{"formula": "O on N's site with added H near the interface of Al2SiO5 on GaN(0001)", "case": "Ga-face GaN(0001)/Al₂SiO₅, interface no. 1, 4.1 Å on the GaN side", "xc": "HSE06", "remark": "one site in one model; a metastable level; this method missed its lab check", "+1/0 CTL relative to the GaN VBM [eV]": 1.28}
{"formula": "hexagonal La2O3", "sg": "P-3m1", "case": "Hf on La's site next to a vacancy of La, charge 0, on the O site with 4 La at 2.37 to 2.45 Å, atom: Hf with 6 O at 2.04 to 2.23 Å, part of the defect", "xc": "PBEsol ΔSCF on r2SCAN geometries", "remark": "such values missed their lab check, which had only other elements; the frozen core may make Hf's shifts 10 to 20% too large", "Hf 4f XPS chemical shift vs. Hf on the La site (q = +1) [eV]": -0.14}
{"formula": "N on Si's site with added H near the interface of SiO2 on Si(001) (model 3)", "case": "7.3 Å into the Si from interface 1", "xc": "r²SCAN", "remark": "one site in one model; not checked against measurements", "binding energy with respect to atomic H (positive = exothermic binding), q = +1 → +1 [eV]": 2.37}
{"formula": "amorphous InGaO_x (In/Ga = 3/1)", "case": "O atom (neighbours Ga at 1.86 Å (which has 4 O), Ga at 2.09 Å (6 O), In at 2.19 Å (6 O), In at 2.40 Å (6 O)), defect-free melt-quenched model 6, after rearrangement to a lower-energy configuration, 1 eV broadening, energies calibrated against the measured peak of ZnO", "xc": "r2SCAN with half a core hole", "remark": "not checked against measurements; a learned potential made the glass", "O K-edge XAS peak cross-section (1st of 5 peaks) [Mb]": 0.73, "oxygen K-edge photoabsorption cross section at peak 2 of 5 [Mb]": 0.90, "photoabsorption cross-section σ at the 3rd of 5 O K-edge peaks [Mb]": 1.28, "O K-edge absorption cross section at the 4th of 5 peaks [Mb]": 0.75, "O K-edge absorption cross section at the 5th of 5 peaks [Mb]": 0.43}
{"formula": "amorphous InGaO_x (In/Ga = 2/1)", "case": "O atom (bonded to 3 In; 2.75 Å from the defect) at an O vacancy (charge +2; the missing O was bonded to 2 In and 2 Ga; nearest metals In at 2.1 Å, Ga at 2.2 Å, In at 2.2 Å, Ga at 2.5 Å and Ga at 3.7 Å)", "xc": "r²SCAN", "remark": "such values missed their lab check; a learned potential made the glass", "C_Q(¹⁷O) [MHz]": 4.66, "EFG asymmetry parameter η": 0.28}
{"formula": "2H-phase WSe₂ (P63/mmc) with 2.08% F-for-Se substitution (dopant concentration 6.7×10²⁰ cm⁻³)", "case": "bulk layered, fixed cell of the undoped crystal (r2SCAN+rVV10), periodic neutral dopants, mirror-only m site, SOC excluded", "xc": "TASK on r2SCAN+rVV10 geometries", "remark": "not checked against measurements", "computed undoped host band gap [eV]": 1.395}
{"formula": "CH₃C(C)NCCH₂ on Al/Cu-terminated η2-CuAl(001) (axis setting b < c < a)", "xc": "RPBE//rev-vdW-DF2", "remark": "the same calculation in rev-vdW-DF2 missed its lab check", "ΔEf (vs. CH₄(g), NH₃(g), H₂(g)) [eV]": 7.70}
{"formula": "pristine Si(100) in the p(2×2) buckled-dimer reconstruction after an uptake of 6.8 Br atoms nm⁻²", "case": "recoil ejection of SiBr from the surface, single 16.57 eV recoil event, entire SiBr fragment knocked perpendicularly away from the surface, initially held by 3 Si–Si bonds with its Si atom 2.10 Å lower than the highest atom, lateral cell area 1.18 nm², 0 K", "xc": "r2SCAN molecular dynamics", "kinetic energy of SiBr along the surface normal at t = 9.59 fs [eV]": 15.62, "kinetic energy of SiBr along the surface normal at t = 19.66 fs [eV]": 13.50, "kinetic energy of SiBr along the surface normal at t = 30.09 fs [eV]": 11.24, "kinetic energy of SiBr along the surface normal at t = 42.84 fs [eV]": 9.84, "kinetic energy of SiBr along the surface normal at t = 54.34 fs [eV]": 9.00, "kinetic energy of SiBr along the surface normal at t = 66.46 fs [eV]": 8.18}
{"formula": "monoclinic hafnium dioxide", "sg": "P2₁/c, no. 14", "case": "Cuᵢ center, [defect] = 1×10²⁰ cm⁻³, q = +1, ignoring scattering from mobile carriers", "xc": "r2SCAN + T-matrix and Boltzmann transport", "remark": "this method missed its lab check on dopants that give free carriers; the defect's scattering is probably a little low; the host's anharmonic force constants fit less well than usual", "mean inverse phonon lifetime at 1.5 THz from defect-induced force-constant changes alone [ns⁻¹]": 1.3, "mean inverse phonon lifetime at 2 THz from defect-induced force-constant changes alone [ns⁻¹]": 7.6, "mean inverse phonon lifetime at 3 THz from defect-induced force-constant changes alone [ns⁻¹]": 42, "mean inverse phonon lifetime at 4 THz from defect-induced force-constant changes alone [ns⁻¹]": 39, "mean inverse phonon lifetime at 6 THz from defect-induced force-constant changes alone [ns⁻¹]": 68, "mean inverse phonon lifetime at 8 THz from defect-induced force-constant changes alone [ns⁻¹]": 60}
{"formula": "Pt (platinum)", "case": "S_Pt center", "xc": "GGA-PBEsol", "remark": "this method missed its lab check", "lowest principal value of the force dipole tensor (positive when it dilates the crystal) [eV]": 3.1, "intermediate eigenvalue of the elastic dipole tensor (positive for lattice expansion) [eV]": 3.7, "highest principal component of the elastic dipole tensor, P_max (positive for expansion of the host) [eV]": 3.7}
{"formula": "amorphous In-Zn oxide (In:Zn = 1:3)", "case": "O atom (bonded to 2 In and 2 Zn at 1.96 to 2.28 Å), defect-free, quenched sample 7", "xc": "r2SCAN with semicore states", "remark": "such values missed their lab check; a learned potential made the glass", "C_Q(¹⁷O) [MHz]": 2.98}
{"formula": "the reaction Rh(Me-amd)(CO)2* → Rh(Me-amd)(CO)* + CO* on Rh(111) precovered with 1.9 Me-amd per nm²", "case": "1.57 nm² cell, Me-amd: N,N'-dimethylacetamidinate", "xc": "harmonic transition-state theory on optB88-vdW//rev-vdW-DF2", "remark": "the same calculation in rev-vdW-DF2 missed its lab check on clean surfaces' barriers; may be too fast, as any rise to the separated fragments isn't counted", "200 °C forward rate constant, log10(k/s⁻¹)": 10.7, "300 °C forward rate constant, log10(k/s⁻¹)": 11.3, "400 °C forward rate constant, log10(k/s⁻¹)": 11.7, "log10(sr) at 300 °C, with sr the reactive sticking coefficient without blocking by the layer": 0.0}
{"formula": "reaction of Hf(CH₃O)₂Cl₂ with CH₃OH to form Hf(CH₃O)₃Cl and HCl in the gas phase", "xc": "ωB97X-D3(BJ)", "Hf-O bond length in the first product (bond formed by the reaction) [Å]": 1.91, "Mayer bond index for the Hf-O bond formed in the first product": 1.04, "partial atomic charge (Hirshfeld) on Hf in product 1 [e]": 0.82, "d(H–Cl) of the new bond in the second product [Å]": 1.28, "Mayer bond order of the new H-Cl bond in the second product": 0.99}
{"formula": "α-cristobalite SiO₂(101) slab with 4.9 single Si–OH groups per square nanometer of surface", "case": "reaction La-O-H* + ZnEt2 → La-O-ZnEt* + C2H6 (next cycle's ligand exchange; following O-H* + LaCp3 → O-La(C5H5)2* + CpH and then O-La(C5H5)2* + H2O → O-La(C5H5)(OH)* + CpH and then O-La(C5H5)(OH)* + H2O → O-La(OH)2* + CpH; the grafted La is bonded to two O and two OH of the surface), simulation cell of area 1.63 nm²", "xc": "rev-vdW-DF2//r2SCAN+rVV10", "remark": "not checked against measurements; the starting surface has a lower form", "energy of reaction ΔEr (reactants and products both separated) [eV]": -2.11, "E(adsorbed products before desorption) − E(separated reactants) [eV]": -2.37, "volatile by-product desorption energy [eV]": 0.27}
{"formula": "GaN (gallium(III) nitride)", "case": "Si_N center, uncharged defect with 1 unpaired spin, mean over directions", "xc": "r2SCAN + T-matrix and Boltzmann transport", "remark": "this method missed its lab check; leaves out scattering by the defect's spin or reorientation; the change in the bonds probably reaches beyond the atoms calculated; rough, as it's largely extrapolated to long waves", "phononic thermal conductivity at 300 K with 1 × 10²¹ defects per cubic centimetre [W m-1 K-1]": 22.3}
{"formula": "cubic Cu (copper)", "sg": "Fm3̄m, no. 225", "case": "decohesion at a (100) layer of titanium atoms substituting for copper, 1 Ti per 4 primitive in-plane unit cells (planar density 3.92 × 10¹⁴ cm⁻²), electrically neutral cell, fracture plane between layers initially 1.79 Å apart", "xc": "PBEsol on rescaled r2SCAN geometries", "remark": "not checked against measurements; may be of another magnetic state", "change in work of separation per Ti solute atom vs. the undoped crystal, without surface relaxation [eV]": 0.42, "rigid-block cohesive strength estimated at the separation of maximum traction in r2SCAN [GPa]": 25.4, "relative shift of the maximum traction from the pure-crystal value, estimated at the opening of maximum traction in r2SCAN [%]": 1.9}
{"formula": "thermal ALD of NiSi on Ni/Si-terminated NiSi(010) (axis lengths b < a < c) by sequential exposure to Ni(Me-amd)2 and SiH₃N(CH₃)₂", "case": "doses: 10 Pa for 2 s then 100 Pa for 10 s, with 5 s purges, Me-amd: N,N'-dimethylacetamidinate", "xc": "a mean-field microkinetic model on optB88-vdW//rev-vdW-DF2 (worse than guessing on published processes)", "remark": "this model missed its lab check; growth from the precursor alone may be false; the precursor already loosens a ligand as it lands; the model has no sink for the precursor's carbon, so any that stays limits growth; saturation is unsure, as dense layers rebuild the surface; unlimited, CVD-like growth from an endless supply of gas, off the film's composition, with solid C favoured; the amount may depend on the film's assumed reach", "net per-cycle Ni growth at 300 °C [atoms/nm²]": 200, "net per-cycle Si growth at 300 °C [atoms/nm²]": 390, "net per-cycle Ni growth at 400 °C [atoms/nm²]": 4600, "net per-cycle Si growth at 400 °C [atoms/nm²]": 9200}
{"formula": "tetragonal AlInP₂", "sg": "P4̄m2, no. 115", "case": "Sn_P center", "xc": "DD-RSH-CAM", "remark": "this method missed its lab check on levels", "emission bandwidth at 300 K for electron capture by a center of charge 0 [eV]": 0.30}
{"formula": "monoclinic ZrO2", "sg": "P21/c", "case": "C on O's site next to Si on Zr's site, charge +1, spin 1/2, on the O site with 4 Zr at a mean 2.21 Å, about C1 symmetry, nucleus: O with 1 Si at 1.65 Å and 2 Zr at 2.13 to 2.20 Å, 2.68 Å from the atom with the most spin", "xc": "r2SCAN on HSE06 geometries", "remark": "this charge is never the stable one", "nuclear quadrupole coupling constant of ¹⁷O [MHz]": -2.85, "net unpaired spin inside the atomic Voronoi polyhedron [electrons]": 0.010}
{"formula": "reaction Ta((CH3)3CN)(N(CH3)2)3* → Ta(N(CH3)2)3* + (CH3)3CN* on N-terminated ε-TaN(10-11)", "xc": "optB88-vdW//rev-vdW-DF2", "remark": "this method puts whole depositions too far uphill", "reaction energy for separately adsorbed reactants and products [eV]": -1.42}
{"formula": "MoCl₅ precursor or reactant on a fluorinated hexagonal wurtzite ZnO(101̄0) surface with 11.9 fluorine atoms per nm²", "case": "non-dissociative adsorption, θ = 0.75 nm⁻²", "xc": "r2SCAN+rVV10", "remark": "partly dissociated, with a bond stretched by over 18%; the surface is metastable, as it has a lower form; at best metastable, as a reacted form is lower in r2SCAN+rVV10; a bond of the surface opens", "net Bader charge of the adsorbate [e]": -0.42, "change in vacuum level on adsorption [eV]": -0.19, "absolute value of the Hirshfeld magnetic moment on the adsorbate [μB]": 1.05}
{"formula": "a shorted capacitor of polar (Pca21) HfO2 (111) between Ru(0001) electrodes", "case": "6 cation planes thick, hcp Ru strained to fit the film, abrupt single-domain model, polarization counted from cubic fluorite, with 1/2 O removed for each outermost cation at its top interface, at the bottom electrode", "xc": "TASK on r2SCAN+rVV10 geometries", "remark": "the same calculation in r2SCAN+rVV10 missed its lab check; includes any change in the interface's bonding", "electron barrier with polarization pointing away from the electrode minus that with it pointing toward the electrode [eV]": -0.33}
{"formula": "beta-Si3N4", "sg": "P63/m", "case": "As on N's site, 6h N site, charge -2, As relaxed off the site, no free-carrier scattering, 1e20 defects/cm³, averaged over directions", "xc": "PBEsol (partly with r2SCAN force constants) + T-matrix and Boltzmann transport", "remark": "the same calculation in r2SCAN missed its lab check on dopants that give free carriers; the defect's scattering is probably a little low; may not be converged in the phonon mesh; this method makes the pure crystal's conductivity far too high", "lattice contribution to thermal conductivity at 300 K including boundary scattering with Lb = 20 nm [W m-1 K-1]": 13.7, "lattice contribution to thermal conductivity at 300 K including boundary scattering with Lb = 100 nm [W m-1 K-1]": 22.1, "lattice contribution to thermal conductivity at 300 K including boundary scattering with Lb = 1000 nm [W m-1 K-1]": 33.5}
{"formula": "subsurface fluorine occupying an interstitial position in Si-terminated tetragonal MoSi₂(112)", "case": "weakest-bound of 8 F_ads per cell (9.7 nm⁻²) taken to its lowest-energy site with depth between 2.15 and 4.3 Å, the rest remaining F_ads", "xc": "RPBE on rescaled rev-vdW-DF2 geometries", "remark": "the same calculation in rev-vdW-DF2 missed its lab check on pure metals; a whole plane shifted sideways, so it may depend on the slab's size", "energy relative to adsorbed F [eV]": 6.21}